First-principles data

diamond-cubic Ge (Fd-3m), interstitial Mn atom (Mnᵢ), q = +2, S = 5/2, near-Td symmetry, experimental lattice parameters | DD-PBE0 on HSE06 geometries | total net spin on germanium atoms 0.95 electrons | total net spin on manganese atoms 4.05 electrons
gaseous Se(SiH3)Cl, name: chloro(silyl)selenium | G0W0@ωB97X-D3(BJ)//ωB97X-D3(BJ) | vertical ionization energy from occupied level 7 (counted from the HOMO, degenerate levels as one) 14.0 eV | vertical ionization energy from occupied level 8 (counted from the HOMO, degenerate levels as one) 18.2 eV
a-In₂O₃, In atom (bonded to 4 O and 1 H; to 5 O without the defect; 2.13 Å from the defect) at two interstitial H from a split H2 (charge 0; as one H on metal and a hydroxyl; the metals nearest to either H are In at 1.9 Å, In at 2.1 Å, In at 2.6 Å, In at 2.6 Å and In at 3.1 Å) | r2SCAN (remark: such values missed their lab check, which had only other elements; a learned potential made the glass; includes a lasting rearrangement of the glass; the sign means little, as η is near 1) | ¹¹⁵In nuclear quadrupole coupling constant (C_Q) 267 MHz | EFG asymmetry parameter η 0.99
dangling bond of Si3≡C• type near the SiO₂/4H-SiC(1-100) interface, 1.2 Å into the 4H-SiC from interface 2, total charge 0, reaction: C• + H2 → C-H + H | LC-ωPBE (remark: one path at one site in one model; the same calculation in HSE06 missed its lab check) | initial-state energy on the reaction path, measured from the bare neutral dangling bond and isolated H₂ 0.02 eV | ΔE_TS vs. DB⁰ + H₂(g) 0.84 eV | energy change from the isolated neutral dangling bond and gaseous H₂ to the final state 0.03 eV | reaction energy ΔE_r with non-interacting reactants and non-interacting products 0.01 eV
hydroxylated hexagonal La₂O₃(0001) surface with 10.0 OH/nm², reaction O-H* + TaCl5 → O-TaCl4* + HCl (first ligand exchange), periodic surface cell, 1.20 nm² | r2SCAN+rVV10 (remark: this method missed its lab check on barriers; a higher saddle may lie on the way; the saddle covers only a later part of the step; the saddle covers only part of the step; the saddle may be that of another motion) | E_a,rev (from adsorbed products) 0.04 eV
adsorbate-free MgO(100), ordered monolayer of the phosphonic acid C10H6F17O3P (R-PO(OH)2 → RPO3H* + H*, R = 1H,1H,2H,2H-perfluorodecyl, H* on a surface anion) | optB88-vdW on rev-vdW-DF2 geometries (remark: this kind of calculation missed its lab check; at one density or more, protons moved, so the layer isn't quite the equation's product; at one density or more, the molecules pull a cation off the surface, and may etch it) | grafting density σ with minimum energy per molecule (σ = 2.84, 3.25 or 3.79) 3.79 molecules/nm²
hydroxylated m-HfO₂(001) at a bridging OH coverage of 7.6 nm⁻², Cl atom (in AlCl2; bonded to Al, and to Hf of the surface; accepting an H bond from O) of reacted AlCl3 (split into AlCl2 (on Hf and O) and Cl (on Hf)), at a coverage of 0.95/nm² | HSE06 ΔSCF on r2SCAN+rVV10 geometries (remark: not checked against measurements; other products may be lower) | Cl 2p3/2 XPS chemical shift referenced to the Cl atom bonded to Al in the free AlCl₃ molecule -2.52 eV
α-quartz SiO₂ (P3₂21), Hf dopant on a Si site neighboring a S dopant on an O site (Hf_Si–S_O), charge 0, atom: S with 1 Si at 2.05 Å and 1 Hf at 2.37 Å, part of the defect | r2SCAN ΔSCF (remark: such values missed their lab check, which had only other elements) | ΔE_B(S 2p) relative to S_O (q = 0) -0.50 eV | initial-state S 2p binding-energy shift with respect to the S_O defect with charge 0 -0.28 eV | S 2p XPS shift due to final-state effects (referenced to sulfur substituting for oxygen in the 0 charge state) -0.22 eV
bare m-ZrO₂(-111) surface, surface Zr atom (bonded to 6 O, and to F of the adsorbate; 0.9 Å below the adsorbate-free surface's top heavy atom; one of 2 alike) beside intact adsorbed octafluorocyclobutane, at a coverage of 0.75/nm² | r2SCAN ΔSCF on r2SCAN+rVV10 geometries (remark: its lab check passed, but had no case like this; its calibration, in a metal, may not carry over; less sure for a transition metal in a compound) | Zr 3d5/2 binding energy (referenced to the vacuum level of the adsorbate-free surface, calibrated to one measured line) 186.69 eV
gallium zinc oxide (amorphous, 5 Ga per 1 Zn), Ga atom (bonded to 5 O; 2.08 Å from the defect) at an O vacancy with one H 3.9 Å away (charge -1; as H on metal; the missing O was bonded to 2 Ga and 2 Zn; the metals nearest to the vacant site are Ga at 1.4 Å, Ga at 1.7 Å, Ga at 2.1 Å, Ga at 3.0 Å and Ga at 3.6 Å) | r2SCAN (remark: such values missed their lab check; a learned potential made the glass; metals trap two of the electrons) | ⁷¹Ga quadrupolar coupling constant C_Q -19.1 MHz | EFG asymmetry parameter η 0.62
Al(Me-amd)(C2H5) adsorbed on Al/Ru-terminated RuAl(110), Me-amd: N,N'-dimethylacetamidinate | RPBE//rev-vdW-DF2 (remark: the same calculation in rev-vdW-DF2 missed its lab check) | ΔE_f [Al(s), CH₄(g), NH₃(g), H₂(g) reference] 5.40 eV
first intermediate in the cleavage of the Ti–O bond of the TiO₂ cluster model Ti(OH)₃-OTi(OH)₃ by HF₂⁻ in water, no further explicit waters, etchant at 1 mol/L, a path on which the metal first binds the new group; at this point: with the bond whole and a new group other than water on the metal | B3LYP-D4/C-PCM | Ti-O bond distance (bond to the leaving group) 1.816 angstrom | d(Ti–F) of the new bond 1.834 angstrom | new bond–leaving group bond angle 99 degrees
6-layer MoS₂ stacked AbA BcB CaC BcB CaC AbA from bottom to top, stacking order: bottom → top, anions: uppercase | r2SCAN+rVV10 | interlayer gap d between layers 1 and 2 from the bottom, measured between facing atomic planes 3.103 angstrom | interlayer gap d between layers 2 and 3 from the bottom, measured between facing atomic planes 3.094 angstrom | interlayer gap d between layers 3 and 4 from the bottom, measured between facing atomic planes 3.093 angstrom | interlayer gap d between layers 4 and 5 from the bottom, measured between facing atomic planes 3.095 angstrom | interlayer gap d between layers 5 and 6 from the bottom, measured between facing atomic planes 3.104 angstrom
uncovered (110) surface of SnO₂ with the rutile structure, ordered monolayer of the phosphonic acid C11H26NO3P (R-PO(OH)2 → RPO3H* + H*, R = 11-aminoundecyl, H* on a surface anion) | BEEF-vdW on rev-vdW-DF2 geometries (remark: this kind of calculation missed its lab check; sensitive to the slab's thickness; at one density or more, not every molecule is bonded to the surface; at one density or more, a proton has passed between the heads, so the equation gives their average form; at one density or more, protons moved, so the layer isn't quite the equation's product) | grafting density σ with minimum energy per molecule (σ = 2.33, 3.11 or 4.66) 2.33 molecules/nm²
cubic Y2O3 (Ia-3), Si on Y's site next to a vacancy of O, charge -3, on the Y site with 6 O at 2.25 to 2.33 Å | r2SCAN | atoms-in-molecules (AIM) charge of one oxygen atom 2.2 Å from the defect's center -1.58 e | atoms-in-molecules (AIM) charge of one yttrium atom 2.9 Å from the defect's center 2.12 e | mean Bader charge on 2 Y atoms at 3.0 Å from the defect centre 2.06 e | atoms-in-molecules (AIM) charge of one oxygen atom 3.1 Å from the defect's center -1.44 e | atoms-in-molecules (AIM) charge of one oxygen atom 3.3 Å from the defect's center -1.42 e | atoms-in-molecules (AIM) charge of one oxygen atom 3.4 Å from the defect's center -1.42 e
gaseous InH2(NiPr2), name: (diisopropylamido)dihydridoindium | G0W0@ωB97X-D3(BJ)//ωB97X-D3(BJ) (remark: not checked against measurements) | vertical ionization energy from occupied level 20 (counted from the HOMO, degenerate levels as one) 24.8 eV | vertical ionization energy from occupied level 21 (counted from the HOMO, degenerate levels as one) 27.3 eV
bare cubic TaN(100), distorted, I atom (bonded to Ta of the surface; one of 2 alike) of reacted SiI4 (split into I2Si (on Ta) and 2 × I (on Ta)), coverage 0.65 per nm² | r2SCAN+rVV10 (remark: the thin slab distorts; the surface is metastable, as it has a lower form; other products may be lower) | interatomic distance of the I-Ta bond (adsorbate to substrate) 2.80 angstrom | z coordinate relative to the highest non-hydrogen atom of the slab without adsorbate 2.2 angstrom
InF3(01-12), ligand transfer F* + SiHCl(CH3)2 → H* + SiFCl(CH3)2, which hands H to a top In atom (originally bonded to 6 F), 1.17 nm² cell | rev-vdW-DF2//r2SCAN+rVV10 (remark: not checked against measurements) | E_ads of the reactant prior to reaction (more negative = stronger binding) -0.36 eV
indium zinc oxide (amorphous, 2 In per 1 Zn), O atom (bonded to 2 In and 1 Zn; 2.98 Å from the defect) at an O vacancy holding one H (charge -1; as H on metal; the missing O was bonded to 3 In; nearest metals In at 1.7 Å, In at 2.3 Å, In at 2.5 Å, In at 3.0 Å and In at 3.0 Å) | HSE06 on r2SCAN geometries (remark: such values missed their lab check; a learned potential made the glass; the structure isn't a minimum in HSE06; it may ionize in a larger cell; metals trap two of the electrons, and in HSE06 such forms are almost never as stable as charge +1) | ¹⁷O C_Q 4.74 MHz
amorphous SiO_x (x = 1.75) in a supercell of composition Si₄₀O₇₀, one He atom, at one cell's bottleneck, in a ring of 8 Si and 7 O atoms, centred 2.25 Å from the nearest atom of the undisturbed glass, closest contact He to O 2.35 Å | transition-state theory on r2SCAN+rVV10 (remark: not checked against measurements; the glass is a bond-switching model; uncertain by an order of magnitude or more; a real film may be far more permeable) | log10 permeability coefficient (mol m⁻¹ s⁻¹ Pa⁻¹) for that cell at 25 °C, dilute gas -17.4 | log10 permeability coefficient (mol m⁻¹ s⁻¹ Pa⁻¹) for that cell at 200 °C, dilute gas -15.9 | log10 permeability coefficient (mol m⁻¹ s⁻¹ Pa⁻¹) for that cell at 400 °C, dilute gas -15.1 | log10 permeability coefficient (mol m⁻¹ s⁻¹ Pa⁻¹) for that cell at 900 °C, dilute gas -14.2
zinc-blende GaAs, Ir dopant on a Ga site (Ir_Ga), charge +2, atom: Ga with 4 As at 2.44 to 2.52 Å, 4.0 Å from the defect | PBEsol ΔSCF on r2SCAN geometries (remark: such values missed their lab check, which had only other elements; one k-point can split like atoms by about 0.3 eV) | Ga 2p core-level shift (CLS) referenced to the ideal bulk crystal 0.32 eV
WSe₂ monolayer, etch step O3(g) → O (on 1 Se) + O2 (near the surface, with no covalent bond to it) (O3 breaking its O-O bond), 1.51 nm^2 surface supercell | r2SCAN+rVV10 (remark: not checked against measurements; its electronic state is in doubt) | reaction energy with the separated reactants as the zero of energy -1.48 eV
CH₂OH adsorbed on the (0001) surface of ruthenium precovered with 0.6 p-cymene per nm², 1.59 nm² cell, cymene: p-cymene | r2SCAN+rVV10//rev-vdW-DF2 (remark: the same calculation in rev-vdW-DF2 missed its lab check on clean surfaces; the clean surface's cell may differ in width) | weakening of adsorption relative to the clean surface (positive if weaker) 0.05 eV
β-Ga₂O₃ (C2/m), Mg dopant on a Ga site neighboring a Mg dopant on a Ga site (Mg_Ga–Mg_Ga), charge +1, spin 3/2, on the Ga site with 6 O at a mean 2.00 Å and the Ga site with 6 O at a mean 2.00 Å, about C1 symmetry, nucleus: O with 3 Ga at 1.89 to 2.01 Å, 4.05 Å from the atom with the most spin | HSE06 | ¹⁷O Fermi contact term -19.6 MHz | electron–nuclear dipolar coupling constant T for ¹⁷O (A∥ = A_iso + 2T) -16.4 MHz | ¹⁷O C_Q -0.76 MHz | EFG asymmetry parameter η 0.88 | net spin within the atom's Voronoi cell 0.296 electrons | integrated s spin density inside the atomic PAW sphere 0.009 electrons
pristine AlN (10-10) facet, surface Al atom (bonded to 3 N, and to As of the adsorbate; 0.1 Å below the adsorbate-free surface's top heavy atom) beside intact adsorbed AsH3, at a coverage of 1.08/nm² | r2SCAN ΔSCF on r2SCAN+rVV10 geometries (remark: its lab check passed, but had no case like this; at best metastable, as a reacted form is lower) | Al 2p3/2 chemical shift referenced to the substrate's own Al 2p3/2 line 0.44 eV | Al 2p3/2 XPS shift due to initial-state effects, measured from the substrate's own peak 0.40 eV | final-state (screening) contribution to the Al 2p3/2 binding energy shift from the substrate line 0.04 eV
α-As₂Te₃ (C2/m), interstitial Si atom (Siᵢ) | DD-RSH-CAM (remark: a lower state may be missing; the guest may have taken a host atom's site; spin-orbit coupling matters here, and is left out; this method missed its lab check) | (2+/0) charge transition level above the VBM 0.48 eV | (2+/0) charge transition level below the CBM 0.12 eV
unsaturated bond on a Ga atom bonded to three N atoms, close to the interface of Al₂O₃ on Al₀.₂₅Ga₀.₇₅N(0001), 0.9 Å into the Al0.25Ga0.75N from interface 1, the Ga face, (0001), of Al0.25Ga0.75N against Al2O3, total charge 0, reaction: among the atoms of Ga-F + H2O, a step that breaks Ga-F, O-Al, Al-F and O-H and forms O-H, Al-O and Al-F | HSE06 (remark: one path at one site in one model; a more direct path may be much lower; not checked against measurements) | backward barrier 1.07 eV
CH₃I* on TiSi₂(131) (C54 phase, Si/Ti termination, cell with a < b < c) | detailed balance with unit sticking on RPBE//rev-vdW-DF2 (remark: the same calculation in rev-vdW-DF2 missed its lab check on binding energies) | log10 of the thermal desorption rate constant k_des in s⁻¹ at 200 °C 11.0 | log10 of the thermal desorption rate constant k_des in s⁻¹ at 300 °C 11.7 | log10 of the thermal desorption rate constant k_des in s⁻¹ at 400 °C 12.1
MoO₂Cl₂* → MoO₂Cl* + Cl* on Mo(321) precovered with 16.2 B/nm², cell cross-section 1.11 nm^2 | harmonic transition-state theory on rev-vdW-DF2 (remark: this method missed its lab check on clean surfaces' barriers; it may split as it lands; the barrier may be far too high, as the path may not begin at the reactant's lowest pose; the search may have missed a lower arrangement of the layer; may be too fast, as any rise to the separated fragments isn't counted) | log10 of the forward rate constant in s⁻¹ at 200 °C 5.8 | log10 of the forward rate constant in s⁻¹ at 300 °C 7.1 | log10 of the forward rate constant in s⁻¹ at 400 °C 7.9
h-BN-like ZnO with 2.08% Sn and 2.08% compensating vacancies on the cation sublattice, constrained to be planar, stress-free, Zn₄₆SnO₄₈ SQS supercell, one configuration | r2SCAN (remark: not checked against measurements) | unit-cell edge length a 3.417 angstrom | c-axis lattice parameter 4.501 angstrom
indium gallium oxide (amorphous, 1 In per 5 Ga), O vacancy with one H 3.9 Å away (charge 0; as H on metal; the missing O was bonded to 1 In and 2 Ga; the metals nearest to the vacant site are Ga at 1.8 Å, In at 1.8 Å, Ga at 2.3 Å, In at 3.3 Å and Ga at 3.5 Å) | HSE06 on r2SCAN geometries (remark: not checked against measurements; a learned potential made the glass; this form is never the stable one in HSE06) | square root of the second central moment of the full EPR spectrum due to In, Ga and H hyperfine interactions 293.1 mT | overall ESR hyperfine broadening from In, Ga and H nuclei (standard deviation σ, single dominant nucleus excluded) 17.4 mT | normalized participation ratio of the spin density (~180-atom cell) 0.042
formation of [Zr(H₃SiO₄)₂(H₂O)₆]²⁺ from [Zr(H₃SiO₄)(OH)(H₂O)₆]²⁺ and H₄SiO₄ in aqueous solution with release of H₂O, ligand, in any protonation state: silicate | ωB97M-V/SMD//B3LYP-D4 with no outer waters (remark: not checked against measurements, and ωB97M-V/SMD's mean absolute error on binding constants is 9.3 log units) | decadic logarithm of K_eq at 25 °C 3.2 | standard Gibbs energy of reaction (Δ_rG°) at 25 °C -18.2 kJ/mol